When iodyl fluoride (IO₂F) (Cc, no. 9) (biaxial ε∥ = +1%, (010) plane) is calculated with GW (G0W0@r2SCAN), the calculated minimum direct energy gap is 4.041 eV.
We ran PET-OMat-S (machine-learned potential) on CdS₄Se₂Zn₅ (P3m1, no. 156) (2 GPa) and found that its average volume per atom is 21.6 A^3/atom.
When BiTe₂ (C2/m, no. 12) is calculated with BEEF-vdW, the density of states N(E) averaged over approximately EF ± 0.2 eV is 0.219 states/eV per atom.
When Ba₄NP (P2/m, no. 10) is calculated with r2SCAN meta-GGA, the average volume per atom is 43.1 A^3/atom.